Simulation summary

Task: estimate the DFT (r2SCAN) result for Cs$_{2}$HfI$_{3}$Cl$_{3}$ (Fmm2).
Answer: E$_{f}$ -1.97 eV/atom